Simulation summary

Task: estimate the HSE06 result for Ca<sub>3</sub>H<sub>2</sub>Na<sub>2</sub>O<sub>8</sub>P<sub>2</sub> in P2<sub>1</sub>/c.
Answer: theoretical smallest direct band-gap energy E<sub>g</sub>,dir 5.69 eV

Task: estimate the r2SCAN result for LiMgSn2Ta3WO16 in P1.
Answer: theoretical smallest direct band-gap energy E<sub>g</sub>,dir 3.38 eV

Task: estimate the HSE06 result for NbSbS4 in Cmm2.
Answer: theoretical smallest direct band-gap energy E<sub>g</sub>,dir 0.85 eV

Q: What does r2SCAN give for aluminum arsenate in P2/c?
A: The theoretical smallest direct band-gap energy E<sub>g</sub>,dir is 3.46 eV and the theoretical SOC-corrected band gap is 3.46 eV.